{"formula": "Rh3TaLa2Ge4", "sg": "P-4m2, #115", "xc": "r²SCAN", "minimum rhodium–germanium bond distance d_min [angstrom]": 2.48, "minimum tantalum–germanium bond distance d_min [angstrom]": 2.63, "minimum lanthanum–germanium bond distance d_min [angstrom]": 3.24}
{"formula": "ordered Ga0.25Al1.75O3", "sg": "R-3, #148", "xc": "r²SCAN", "electron eff. mass (ab plane) [m_e]": 0.42, "electron effective mass along [001] [m_e]": 0.45}